Calculated properties

[HSE06] ZrCl, neutral Zr vacancy in a sheet, 36-atom cell, Zr-rich (remark: doubtful: it includes the strain energy of another functional's geometry): defect formation enthalpy ΔHf = 2.66 eV
[HSE06] trigonal TaMo2Se2Te4 (space group P3m1), point defect V(Te)^{×} (site 4 of 4), 36 atoms per supercell, pure elements as reference (remark: doubtful: it includes the strain energy of another functional's geometry): defect formation enthalpy ΔHf = 2.80 eV
[HSE06] rhombohedral Ti-Zn compound TiZn6 (space group R-3m), point defect V(Zn)^{×} (next to 1 Ti and 10 Zn), 28-site supercell, μ_Zn at the Zn-rich limit (remark: doubtful: it includes the strain energy of another functional's geometry): defect formation enthalpy ΔHf = 0.97 eV
[r2SCAN] tetragonal barium iron carbide BaFe2C2 (space group I4/mmm), point defect V(Fe)^{×}, 25 atoms per supercell, pure elements as reference (remark: doubtful: it includes the strain energy of another functional's geometry): defect formation enthalpy ΔHf = 1.54 eV
[r²SCAN+SOC] ScZrPd4Ga2 (space group P-6m2), neutral Zr vacancy, 32-atom cell, from the pure elements (remark: doubtful: it includes the strain energy of another functional's geometry): defect formation enthalpy ΔHf = 3.36 eV
[r²SCAN+rVV10] CaSn2S5 (space group Pmmn), neutral S vacancy (4-fold site), 32-atom cell, from the pure elements (remark: doubtful: it includes the strain energy of another functional's geometry): defect formation enthalpy ΔHf = 2.03 eV
[LDA] triclinic indium gallium arsenide In5Ga2As7 (space group P1), point defect Ga(In)^{×} (site 5 of 5), 28 atoms per supercell, pure elements as reference: defect formation enthalpy ΔHf = -0.18 eV
[r²SCAN+SOC] cubic Mg-La compound MgLa7 (space group Fm-3m), point defect V(La)^{×} (next to 12 La), 32-site supercell, μ_Mg at the Mg-rich limit: defect formation enthalpy ΔHf = 1.59 eV
[PET-OMat-S (machine-learned potential)] rhombohedral Be-Ta compound Be17Ta2 (space group R-3m), point defect B(i)^{×}, 38-site supercell, μ_Be at the Be-rich limit: defect formation enthalpy ΔHf = 2.04 eV
[r2SCAN] tetragonal Ti-Au-Ag compound Ti4AuAg (space group P4/mmm), point defect V(Ti)^{×} (next to 4 Ag and 8 Ti), 24 atoms per supercell, pure elements as reference: defect formation enthalpy ΔHf = 2.74 eV
[N12] tetragonal yttrium cobalt germanide YCoGe (space group P4/nmm), point defect V(Y)^{×}, 24 atoms per supercell, pure elements as reference (remark: doubtful: it includes the strain energy of another functional's geometry): defect formation enthalpy ΔHf = 3.74 eV
[r²SCAN-L] CdHgSTe (space group Pm), neutral Cd vacancy (next to 2 S and 2 Te), 24-atom cell, from the pure elements (remark: doubtful: it includes the strain energy of another functional's geometry): defect formation enthalpy ΔHf = 2.62 eV
[HSE06] monoclinic Y3RhPd2In2Sn (space group Cm), point defect Y(In)^{×}, 27 atoms per supercell, pure elements as reference (remark: doubtful: it includes the strain energy of another functional's geometry): defect formation enthalpy ΔHf = 0.51 eV
[r²SCAN+rVV10] LiLa2FeO6 (space group R-3), neutral Fe vacancy, 40-atom cell, from the pure elements (remark: not the ground state; doubtful: it includes the strain energy of another functional's geometry): defect formation enthalpy ΔHf = 10.72 eV
[AM05] Mg4La3Sc (space group P4/mmm), neutral La-on-Mg antisite (9-fold site), 32-atom cell, from the pure elements (remark: doubtful: it includes the strain energy of another functional's geometry): defect formation enthalpy ΔHf = 0.54 eV
[r²SCAN+D3(BJ)] orthorhombic Ta-Nb-Pd compound Ta5Nb6Pd (space group Immm), point defect V(Nb)^{×} (next to 1 Pd and 7 Ta), 24 atoms per supercell, pure elements as reference: defect formation enthalpy ΔHf = 3.62 eV
[PET-MAD-S 1.6 (machine-learned potential)] monoclinic Pt-Cu compound Pt3Cu (space group C2/m), point defect N(i)^{×}, 36-site supercell, μ_Pt at the Pt-rich limit: defect formation enthalpy ΔHf = 2.54 eV
[r²SCAN+rVV10] tetragonal Rb2TeBr4I2 (space group I4/m), point defect V(I)^{×}, 36 atoms per supercell, pure elements as reference: defect formation enthalpy ΔHf = 1.64 eV
[r2SCAN] tetragonal Ti-Ru-Ir-Al compound Ti2Ru3IrAl2 (space group P4/mmm), point defect V(Ti)^{×}, 32 atoms per supercell, pure elements as reference: defect formation enthalpy ΔHf = 5.30 eV
[r2SCAN] SrCa3Rh (space group P-1), neutral Ca vacancy (10-fold site), 30-atom cell, from the pure elements: defect formation enthalpy ΔHf = 1.63 eV
[HSE06] lead zinc telluride PbZnTe2, point defect V(Pb)^{×} in a sheet, 36 atoms per supercell, pure elements as reference (remark: doubtful: it includes the strain energy of another functional's geometry): defect formation enthalpy ΔHf = 2.58 eV
[PBEsol] rhombohedral calcium lanthanum cobalt oxide CaLa2CoO6 (space group R-3), point defect V(La)^{×}, 30 atoms per supercell, pure elements as reference: defect formation enthalpy ΔHf = 10.35 eV
[vdW-DF-cx] Sr3SbBr3 (space group Pm-3m), neutral Sb-on-Br antisite, 28-atom cell, from the pure elements: defect formation enthalpy ΔHf = 4.49 eV
[r2SCAN] Ba4PdSeI2 (space group P2/m), neutral Ba vacancy (next to 3 I, 1 Pd and 2 Se), 32-atom cell, from the pure elements: defect formation enthalpy ΔHf = 1.00 eV
[PBEsol] tetragonal KNaSmNbO5 (space group P4/nmm), point defect V(K)^{×}, 36 atoms per supercell, pure elements as reference: defect formation enthalpy ΔHf = 2.67 eV
[PBEsol] PtCu5 (space group Cm), neutral Cu-on-Pt antisite, 36-atom cell, Cu-rich: defect formation enthalpy ΔHf = 0.02 eV
[r²SCAN+SOC] Ta5NbW6 (space group Immm), neutral Ta vacancy (site 1 of 3), 24-atom cell, from the pure elements (remark: doubtful: it includes the strain energy of another functional's geometry): defect formation enthalpy ΔHf = 5.17 eV
[WC] orthorhombic Ga4NP2Sb (space group Pmm2), point defect V(Sb)^{×}, 32 atoms per supercell, pure elements as reference (remark: doubtful: it includes the strain energy of another functional's geometry): defect formation enthalpy ΔHf = -0.32 eV
[LDA] rhombohedral rubidium lithium indium chloride RbLi2InCl6 (space group R-3), point defect V(Cl)^{×}, 30 atoms per supercell, pure elements as reference (remark: doubtful: it includes the strain energy of another functional's geometry): defect formation enthalpy ΔHf = 3.37 eV
[PBEsol] monoclinic In3Ga2P2Sb3 (space group C2), point defect V(P)^{×}, 30 atoms per supercell, pure elements as reference: defect formation enthalpy ΔHf = 2.26 eV
[AM05] Mg2Rh4SnGe (space group P4/mmm), neutral Ge-on-Mg antisite (14-fold site), 32-atom cell, from the pure elements (remark: doubtful: it includes the strain energy of another functional's geometry): defect formation enthalpy ΔHf = 1.02 eV
[SCAN+rVV10] tetragonal Nb-Cr-Mn compound Nb2CrMn (space group P4/mmm), point defect V(Mn)^{×}, 32 atoms per supercell, pure elements as reference (remark: doubtful: it includes the strain energy of another functional's geometry): defect formation enthalpy ΔHf = 2.18 eV